NbC, slab cut parallel to the (110) plane, about 13 Å thick, with vanadium in place of the outermost niobium by DFT (PBEsol) => calculated E$_{gap}$ 0.00 eV
(11$\bar{2}$0) WC-type NbN surface [#187], 8.8 Å slab by r2SCAN meta-GGA => surface formation energy 3.20 J/m^2